Computed values

According to rev-vdW-DF2, the reaction Zr(CH3NCH2)(N(CH3)2)2(Cp)* → Zr(N(CH3)2)2(Cp)* + CH3NCH2* on Si-terminated ZrSi2(021) (axes c < a < b) (remark: this method missed its lab check) has an activation barrier from the adsorbed reactant of 1.12 eV. At the optB88-vdW//rev-vdW-DF2 level, the reaction Mo(cyclo[C(CH2CH2)CHCHCHCH])* → Mo* + cyclo[C(CH2CH2)CHCHCHCH]* on Mo(110) (remark: the same calculation in rev-vdW-DF2 missed its lab check; the barrier may be far too high, as the path may not begin at the reactant's lowest pose; DFT didn't follow the whole path) shows an activation barrier from the adsorbed reactant of 0.79 eV. At the r²SCAN+rVV10//rev-vdW-DF2 level, the reaction Al(hfac)(CH3)* → Al(hfac)* + CH3* on Cu(111) (hfac: hexafluoroacetylacetonate) (remark: the same calculation in rev-vdW-DF2 missed its lab check) shows an activation barrier from the adsorbed reactant of 0.94 eV. At the r²SCAN+rVV10//rev-vdW-DF2 level, the reaction CH3C(CH2)CCH* → CH2C(CH2)CCH* + H* on Ru/Si-terminated CsCl-type RuSi(110) (remark: the same calculation in rev-vdW-DF2 missed its lab check) shows an activation barrier from the adsorbed reactant of 1.39 eV and an energy of the transition state relative to the gas-phase reactant of -1.32 eV. According to optB88-vdW//rev-vdW-DF2, the reaction CH3CH2CHC* → CH3CHCHC* + H* on Si-terminated tetragonal WSi2(112) (remark: the same calculation in rev-vdW-DF2 missed its lab check) has an activation barrier from the adsorbed reactant of 0.51 eV. According to optB88-vdW//rev-vdW-DF2, PO* dissociation into O* + P* over Si-terminated IrSi(011) (axis order b < a < c) (remark: the same calculation in rev-vdW-DF2 missed its lab check; the top lies below the separated reactants or products) has an activation barrier from the adsorbed reactant of 1.33 eV. According to optB88-vdW//rev-vdW-DF2, splitting of chemisorbed MoOI3 into adsorbed MoOI2 and an iodine adatom on Si-terminated Mo3Si(110) (remark: the same calculation in rev-vdW-DF2 missed its lab check) has an activation barrier from the adsorbed reactant of 0.19 eV. According to optB88-vdW//rev-vdW-DF2, CH4(ad) → CH3(ad) + H(ad) on β-Mo2N(001) (Mo/N-terminated) (remark: the same calculation in rev-vdW-DF2 missed its lab check) has an activation barrier from the adsorbed reactant of 0.82 eV and an energy of the transition state relative to the gas-phase reactant of 0.58 eV. At the rev-vdW-DF2 level, the reaction cyclo[CH2CH2CHCHCH2CHCHCH]* → cyclo[CCH2CH2CHCHCH2CHCH]* + H* on Rh(211) (remark: this method missed its lab check) shows an activation barrier from the adsorbed reactant of 0.34 eV. At the r²SCAN+rVV10//rev-vdW-DF2 level, the reaction H2* → 2 H* on Si-terminated tetragonal MoSi2(112) precovered with 16.9 Si per nm² (slab cell with a surface area of 1.24 nm²) (remark: the same calculation in rev-vdW-DF2 missed its lab check on clean surfaces' barriers; the surface itself rearranges; the layer rearranges into a lower form than its reference; the layer has a lower arrangement that the search missed; counts from the reactant's rearranged layer) shows an activation barrier from the adsorbed reactant of 0.77 eV and a reverse activation barrier from the separately adsorbed products of 2.33 eV. At the r²SCAN+rVV10//rev-vdW-DF2 level, the reaction Ni(tmeda)* → Ni(CH3N(CH3)CH2CHN(CH3)CH3)* + H* on Si-terminated NiSi2(111) (tmeda: tetramethylethylenediamine) (remark: the same calculation in rev-vdW-DF2 missed its lab check) shows an activation barrier from the adsorbed reactant of 1.42 eV. At the r²SCAN+rVV10//rev-vdW-DF2 level, the reaction CCC* → C2* + C* on Si-terminated TiSi(210) (axes b < c < a) (remark: the same calculation in rev-vdW-DF2 missed its lab check; the surface itself rearranges) shows an activation barrier from the adsorbed reactant of 2.12 eV. According to rev-vdW-DF2, splitting of chemisorbed SiHCl2 into adsorbed SiHCl and a chlorine adatom on Si-terminated CoSi2(111) (remark: this method missed its lab check) has an activation barrier from the adsorbed reactant of 0.22 eV. At the optB88-vdW//rev-vdW-DF2 level, the dissociation of adsorbed Ti(CH3)2 into adsorbed Ti(CH2)(CH3) and H on the N/Ti-terminated TiN(100) surface (remark: the same calculation in rev-vdW-DF2 missed its lab check; the barrier may be too low, as DFT didn't follow the whole path; the top lies below the separated reactants or products) shows an activation barrier from the adsorbed reactant of 0.70 eV. At the r²SCAN+rVV10//rev-vdW-DF2 level, BHF* → BF* + H* on Ir(211) (remark: the same calculation in rev-vdW-DF2 missed its lab check; the saddle is mainly another motion than the bond's breaking) shows an activation barrier from the adsorbed reactant of 0.04 eV. At the r²SCAN+rVV10//rev-vdW-DF2 level, the reaction N2H4* → 2 NH2* on Ru(0001) precovered with 1.3 (EtCp) per nm² (slab cell with a surface area of 1.59 nm²) (remark: the same calculation in rev-vdW-DF2 missed its lab check on clean surfaces' barriers) shows an activation barrier from the adsorbed reactant of 0.42 eV and a reverse activation barrier from the separately adsorbed products of 2.14 eV. According to rev-vdW-DF2, the reaction Ta(HF)N* → TaN* + HF* on N-terminated ε-TaN(10-11) (remark: this method missed its lab check; a reactant or product has no intact minimum) has an activation barrier from the adsorbed reactant of 0.34 eV. According to r²SCAN+rVV10//rev-vdW-DF2, the step Al(CH3CH(CH2)CH3)Br2* → AlBr2* + CH3CH(CH2)CH3* on the Al/Sc-terminated Al3Sc(111) surface (remark: the same calculation in rev-vdW-DF2 missed its lab check) has an activation barrier from the adsorbed reactant of 1.06 eV and an energy of the transition state relative to the gas-phase reactant of -1.09 eV. According to rev-vdW-DF2, the reaction TaH3Cp2* → TaH3(Cp)* + (Cp)* on Si-terminated TaSi2(10-12) (remark: this method missed its lab check; it probably has a faster way to split; DFT didn't follow the whole path) has an activation barrier from the adsorbed reactant of 0.88 eV and an energy of the transition state relative to the gas-phase reactant of -0.50 eV. According to rev-vdW-DF2, loss of the cyclic CCHCHCHCH ligand from adsorbed Ni(cyclo-CCHCHCHCH) to the Ni(111) surface, leaving Ni* (remark: this method missed its lab check; the saddle has no imaginary mode on a rigid slab) has an activation barrier from the adsorbed reactant of 0.81 eV. According to RPBE//rev-vdW-DF2, the reaction CH2CHCO* → CHCHCO* + H* on Co(0001) has an activation barrier from the adsorbed reactant of 0.49 eV. According to optB88-vdW//rev-vdW-DF2, the reaction cyclo[C(CH2CH3)CH2CH2CH2CH2]* → cyclo[C(CH2CH3)CH2CH2CH2CH]* + H* on Ni/Si-terminated NiSi(010) (axes b < a < c) (remark: the same calculation in rev-vdW-DF2 missed its lab check) has an activation barrier from the adsorbed reactant of 1.15 eV. At the optB88-vdW//rev-vdW-DF2 level, Rh(CH2CHCH2)(CO)2(ads) → Rh(CO)2(ads) + CH2CHCH2(ads) on mixed-terminated (Al/Rh) RhAl(110) (remark: the same calculation in rev-vdW-DF2 missed its lab check) shows an activation barrier from the adsorbed reactant of 0.51 eV and an energy of the transition state relative to the gas-phase reactant of -2.38 eV. At the rev-vdW-DF2 level, the decomposition of adsorbed Al(N(CH3)2)3Cl to adsorbed Al(N(CH3)2)2Cl and adsorbed N(CH3)2 on NiAl(110) terminated by both Al and Ni (remark: this method missed its lab check) shows an activation barrier from the adsorbed reactant of 0.19 eV. At the rev-vdW-DF2 level, the reaction Cu(acac)2* → Cu(acac)* + acac* on Al-terminated θ-CuAl2(001) (acac: acetylacetonate) (remark: this method missed its lab check; a bond is so stretched that an adsorbate may be little more than its pieces; the saddle has no imaginary mode on a rigid slab; the surface itself rearranges; it probably has a faster way to split) shows an activation barrier from the adsorbed reactant of 0.23 eV. At the RPBE//rev-vdW-DF2 level, the bond scission of adsorbed Ti(CH2)Cl3 that gives TiCl3* and CH2* on the Al-terminated (110) surface of Al3Ti shows an activation barrier from the adsorbed reactant of 0.65 eV. At the RPBE//rev-vdW-DF2 level, the dissociation of adsorbed AlClF into adsorbed AlCl and F on the Al/Co-terminated CoAl(110) surface shows an activation barrier from the adsorbed reactant of 0.63 eV. At the optB88-vdW//rev-vdW-DF2 level, the reaction Ti(N(CH3)2)2(Cp)* → Ti(N(CH3)2)(Cp)* + N(CH3)2* on Si-terminated C54-TiSi2(111) (remark: the same calculation in rev-vdW-DF2 missed its lab check) shows an activation barrier from the adsorbed reactant of 0.30 eV. At the RPBE//rev-vdW-DF2 level, the CH3CH2CH* → CH3CH2C* + H* step on the Ni-terminated δ-Ni2Si(100) slab (axes b < a < c) shows an activation barrier from the adsorbed reactant of 0.82 eV. At the r²SCAN+rVV10//rev-vdW-DF2 level, the bond scission of adsorbed Al(CH3)3F that gives Al(CH3)2F* and CH3* on the Al-terminated (110) surface of Al3Ta (remark: the same calculation in rev-vdW-DF2 missed its lab check) shows an activation barrier from the adsorbed reactant of 0.28 eV. At the r²SCAN+rVV10//rev-vdW-DF2 level, the surface reaction CH2CH(ads) → CH2C(ads) + H(ads) on ScSi(010) with mixed Sc/Si termination (c < a < b) (remark: the same calculation in rev-vdW-DF2 missed its lab check) shows an activation barrier from the adsorbed reactant of 0.95 eV.